Computed values

crystal	symmetry	method	result
MgNiSi2	P21/m	r2SCAN meta-GGA	ħω_p 5.32 eV; root-mean-square Fermi velocity 7.52 ×10⁵ m/s; ρ·λ 13.8 ×10⁻¹⁶ Ω m²; smallest principal plasma frequency 2.97 eV; ω_p,max 6.17 eV; ρ × λ (best axis) 10.4 ×10⁻¹⁶ Ω m²
tetragonal Ag3Zn	P4/mmm, no. 123	r2SCAN meta-GGA	ħω_p 8.88 eV; root-mean-square Fermi velocity 13.6 ×10⁵ m/s; ρ·λ 8.85 ×10⁻¹⁶ Ω m²; smallest principal plasma frequency 8.84 eV; ω_p,max 8.95 eV; ρ × λ (best axis) 8.67 ×10⁻¹⁶ Ω m²
orthorhombic cobalt digermanide	Pnnm, no. 58	r2SCAN meta-GGA	ħω_p 4.65 eV; root-mean-square Fermi velocity 7.43 ×10⁵ m/s; ρ·λ 20.2 ×10⁻¹⁶ Ω m²; smallest principal plasma frequency 3.53 eV; ω_p,max 5.91 eV; ρ × λ (best axis) 13.3 ×10⁻¹⁶ Ω m²
cubic MnCoNiSb	F-43m, no. 216	r2SCAN meta-GGA	ħω_p 4.84 eV; root-mean-square Fermi velocity 4.80 ×10⁵ m/s; ρ·λ 13.2 ×10⁻¹⁶ Ω m²; transport spin polarization P_t 72 %
inverse perovskite Ba3PbO	Pm-3m, no. 221	r2SCAN+rVV10	ħω_p 0.49 eV; root-mean-square Fermi velocity 3.92 ×10⁵ m/s; ρ·λ 865 ×10⁻¹⁶ Ω m²
tetragonal HfZrZn	I4mm, no. 107	r2SCAN meta-GGA	ħω_p 4.08 eV; root-mean-square Fermi velocity 4.22 ×10⁵ m/s; ρ·λ 13.2 ×10⁻¹⁶ Ω m²; smallest principal plasma frequency 3.05 eV; ω_p,max 4.51 eV; ρ × λ (best axis) 11.0 ×10⁻¹⁶ Ω m²
tetragonal Ba2RhPt3In4	P-4m2, no. 115	r2SCAN meta-GGA	ħω_p 3.83 eV; root-mean-square Fermi velocity 5.06 ×10⁵ m/s; ρ·λ 18.1 ×10⁻¹⁶ Ω m²; smallest principal plasma frequency 2.79 eV; ω_p,max 4.25 eV; ρ × λ (best axis) 14.2 ×10⁻¹⁶ Ω m²
monoclinic ScTi2NbN4	P2/m, no. 10	r2SCAN meta-GGA	ħω_p 6.39 eV; root-mean-square Fermi velocity 6.47 ×10⁵ m/s; ρ·λ 8.17 ×10⁻¹⁶ Ω m²; smallest principal plasma frequency 5.37 eV; ω_p,max 6.91 eV; ρ × λ (best axis) 7.26 ×10⁻¹⁶ Ω m²
orthorhombic Zr3Ta	Cmcm, no. 63	r2SCAN meta-GGA	ħω_p 3.84 eV; root-mean-square Fermi velocity 3.92 ×10⁵ m/s; ρ·λ 14.2 ×10⁻¹⁶ Ω m²; smallest principal plasma frequency 3.67 eV; ω_p,max 4.14 eV; ρ × λ (best axis) 11.8 ×10⁻¹⁶ Ω m²
Fe2Ni3Rh3	Pmmm	r2SCAN meta-GGA	ħω_p 5.14 eV; root-mean-square Fermi velocity 4.40 ×10⁵ m/s; ρ·λ 9.54 ×10⁻¹⁶ Ω m²; smallest principal plasma frequency 4.77 eV; ω_p,max 5.45 eV; ρ × λ (best axis) 8.30 ×10⁻¹⁶ Ω m²
trigonal Ba3Bi2MnO9	P-3m1, no. 164	r2SCAN+U	ħω_p 1.59 eV; root-mean-square Fermi velocity 4.33 ×10⁵ m/s; ρ·λ 94.0 ×10⁻¹⁶ Ω m²; smallest principal plasma frequency 1.56 eV; ω_p,max 1.60 eV; ρ × λ (best axis) 87.9 ×10⁻¹⁶ Ω m²
rhombohedral Ca4Zn2Ga	R-3m, no. 166	r2SCAN meta-GGA	ħω_p 3.09 eV; root-mean-square Fermi velocity 3.97 ×10⁵ m/s; ρ·λ 23.0 ×10⁻¹⁶ Ω m²; smallest principal plasma frequency 3.07 eV; ω_p,max 3.10 eV; ρ × λ (best axis) 21.9 ×10⁻¹⁶ Ω m²
Zr5TiRh6	C2/m	r2SCAN meta-GGA	ħω_p 3.53 eV; root-mean-square Fermi velocity 4.56 ×10⁵ m/s; ρ·λ 18.9 ×10⁻¹⁶ Ω m²; smallest principal plasma frequency 2.35 eV; ω_p,max 4.30 eV; ρ × λ (best axis) 12.8 ×10⁻¹⁶ Ω m²
tetragonal Sc3InGa2	P4/mmm, no. 123	r2SCAN meta-GGA	ħω_p 3.55 eV; root-mean-square Fermi velocity 4.10 ×10⁵ m/s; ρ·λ 18.0 ×10⁻¹⁶ Ω m²; smallest principal plasma frequency 2.73 eV; ω_p,max 3.89 eV; ρ × λ (best axis) 15.1 ×10⁻¹⁶ Ω m²
orthorhombic Y5Zn2Se2	Cmce, no. 64	r2SCAN meta-GGA	ħω_p 1.55 eV; root-mean-square Fermi velocity 1.82 ×10⁵ m/s; ρ·λ 40.4 ×10⁻¹⁶ Ω m²; smallest principal plasma frequency 1.51 eV; ω_p,max 1.58 eV; ρ × λ (best axis) 38.9 ×10⁻¹⁶ Ω m²
tetragonal CuAuGa4	P4/mmm, no. 123	r2SCAN meta-GGA	ħω_p 7.17 eV; root-mean-square Fermi velocity 10.7 ×10⁵ m/s; ρ·λ 11.0 ×10⁻¹⁶ Ω m²; smallest principal plasma frequency 6.60 eV; ω_p,max 7.44 eV; ρ × λ (best axis) 10.3 ×10⁻¹⁶ Ω m²
orthorhombic CuAgZn3	Pnma, no. 62	r2SCAN meta-GGA	ħω_p 8.06 eV; root-mean-square Fermi velocity 12.7 ×10⁵ m/s; ρ·λ 9.99 ×10⁻¹⁶ Ω m²; smallest principal plasma frequency 7.81 eV; ω_p,max 8.43 eV; ρ × λ (best axis) 9.27 ×10⁻¹⁶ Ω m²
HfNiRhPt	Pmmm	r2SCAN meta-GGA	ħω_p 4.19 eV; root-mean-square Fermi velocity 4.92 ×10⁵ m/s; ρ·λ 15.6 ×10⁻¹⁶ Ω m²; smallest principal plasma frequency 3.71 eV; ω_p,max 4.50 eV; ρ × λ (best axis) 13.5 ×10⁻¹⁶ Ω m²
orthorhombic Ti8FeSi2	Immm, no. 71	r2SCAN meta-GGA	ħω_p 1.77 eV; root-mean-square Fermi velocity 1.53 ×10⁵ m/s; ρ·λ 27.5 ×10⁻¹⁶ Ω m²; smallest principal plasma frequency 1.35 eV; ω_p,max 2.00 eV; ρ × λ (best axis) 21.7 ×10⁻¹⁶ Ω m²
tetragonal Ni5B3	I4/mcm, no. 140	r2SCAN meta-GGA	ħω_p 3.49 eV; root-mean-square Fermi velocity 2.94 ×10⁵ m/s; ρ·λ 12.7 ×10⁻¹⁶ Ω m²; smallest principal plasma frequency 2.80 eV; ω_p,max 3.79 eV; ρ × λ (best axis) 11.0 ×10⁻¹⁶ Ω m²
γ-titanium aluminide	-	r2SCAN meta-GGA	ħω_p 4.24 eV; root-mean-square Fermi velocity 3.85 ×10⁵ m/s; ρ·λ 11.1 ×10⁻¹⁶ Ω m²; smallest principal plasma frequency 3.68 eV; ω_p,max 4.50 eV; ρ × λ (best axis) 10.2 ×10⁻¹⁶ Ω m²
orthorhombic Sc6Ru5Ag	Immm, no. 71	r2SCAN meta-GGA	ħω_p 5.15 eV; root-mean-square Fermi velocity 5.78 ×10⁵ m/s; ρ·λ 11.4 ×10⁻¹⁶ Ω m²; smallest principal plasma frequency 5.08 eV; ω_p,max 5.30 eV; ρ × λ (best axis) 11.3 ×10⁻¹⁶ Ω m²
cubic ZrTi2H4	Fd-3m, no. 227	r2SCAN meta-GGA	ħω_p 0.77 eV; root-mean-square Fermi velocity 2.71 ×10⁵ m/s; ρ·λ 250 ×10⁻¹⁶ Ω m²
tetragonal Sc2HfZn5	I4/mmm, no. 139	r2SCAN meta-GGA	ħω_p 2.86 eV; root-mean-square Fermi velocity 3.53 ×10⁵ m/s; ρ·λ 24.1 ×10⁻¹⁶ Ω m²; smallest principal plasma frequency 2.84 eV; ω_p,max 2.89 eV; ρ × λ (best axis) 22.7 ×10⁻¹⁶ Ω m²